DFT results

Compound; System; Theory; Remark; Result
clean hexagonal 4H-SiC(11-20); "Si atom (in SiH3; bonded to 3 H, and to C of the surface) of reacted SiH4 (split into SiH3 (on C) and H (on Si)), coverage = 0.93/nm2"; HSE06 ΔSCF on r2SCAN+rVV10 geometries; "not checked against measurements; other products may be lower"; ΔBE(Si 2p3/2) vs. gas-phase SiH4 (reference Si bonded to 4 H) -0.51 eV
(-111)-oriented monoclinic HfO2 after surface hydroxylation (2.3 × 10¹⁴ terminal and 2.3 × 10¹⁴ bridging OH groups/cm²); "Si atom (in H3OSi; bonded to 2 H and O, and to 2 O of the surface) of the adsorbed product of the step O-SiH2(NEt2)* + H2O → O-SiH2(OH)* + HNEt2 (earlier: SiH2(NEt2)2 binds at O-H and loses NEt2 as HNEt2), coverage = 0.76/nm2"; HSE06 ΔSCF on r2SCAN+rVV10 geometries; "not checked against measurements; the product may have lower forms"; shift in Si 2p3/2 binding energy from Si bonded to 2 H and 2 N in gas-phase SiH2(NEt2)2 0.56 eV
bare W(110) surface; "Si atom (bonded to 3 Cl and Si; one of 2 alike) of intact adsorbed Si2Cl6, coverage = 0.88/nm2"; r2SCAN ΔSCF on r2SCAN+rVV10 geometries; "not checked against measurements; at best metastable, as a reacted form is lower"; "Si 2p3/2 binding energy shift with respect to Si bound to 3 Cl and another Si in gaseous Si2Cl6 (adsorbate-free surface's work function added) -1.63 eV; initial-state component of the Si 2p3/2 binding-energy shift with respect to Si bonded to 3 Cl and another Si in the free Si2Cl6 molecule (vacuum-referenced by adding the adsorbate-free surface's work function) 1.27 eV; final-state part of ΔBE(Si 2p3/2) vs. Si bonded to 3 Cl and Si in Si2Cl6(g) (work function Φ of the adsorbate-free surface added) -2.90 eV"
p(2×1)-O/Mo(110) (0.5 ML, threefold hollow); Si atom (bonded to 3 H and N) of intact adsorbed SiH3(NMe2), coverage = 0.89/nm2; RPBE ΔSCF on r2SCAN+rVV10 geometries; "not checked against measurements; at best metastable, as a reacted form is lower"; core-level Si 2p3/2 binding-energy shift (relative to Si bonded to 3 H and N in gaseous SiH3(NMe2), after adding the adsorbate-free surface's work function) -1.01 eV
clean (-111) face of ZrO2 in the monoclinic phase; Si atom (bonded to 3 H and N, and to O of the surface) of intact adsorbed trisilylamine, coverage = 0.75/nm2; HSE06 ΔSCF on r2SCAN+rVV10 geometries; "not checked against measurements; at best metastable, as a reacted form is lower"; ΔBE(Si 2p3/2) vs. Si bonded to 3 H and N in SiH3(NSi2H6)(g) -1.39 eV
bare, distorted (100) surface of cubic TaN; Si atom (bonded to H and 3 C) of intact adsorbed SiHMe3, coverage = 0.65/nm2; PBEsol ΔSCF on r2SCAN+rVV10 geometries; "not checked against measurements; the thin slab distorts; the surface is metastable, as it has a lower form; the slab is probably too thin, so it may be 0.4 eV off; at best metastable, as a reacted form is lower; the hole is probably overscreened in this small cell"; core-level Si 2p3/2 binding-energy shift (relative to Si bonded to H and 3 C in gaseous SiHMe3, after adding the adsorbate-free surface's work function) -0.89 eV
bare, unpassivated (100) TiN; Si atom (bonded to 2 F, and to N of the surface) of intact adsorbed SiF2, coverage = 0.86/nm2; PBEsol ΔSCF on r2SCAN+rVV10 geometries; not checked against measurements; E_B(Si 2p3/2) + Φ(adsorbate-free surface) − E_B(Si 2p3/2 of Si bonded to 2 F in gas-phase SiF2) -5.90 eV
α-cristobalite SiO2(101) with 4.9 Q³ silanols/nm²; "Si atom (in C3H9O2Si; bonded to 2 O and C, and to O of the surface) of the adsorbed product of the step O-H* + SiMe(OMe)3 → O-SiMe(OMe)2* + MeOH, coverage = 0.61/nm2"; PBEsol ΔSCF on r2SCAN+rVV10 geometries; "not checked against measurements; the product may have lower forms"; core-level Si 2p3/2 binding-energy shift (relative to Si bonded to 3 O and C in gaseous SiMe(OMe)3) 0.80 eV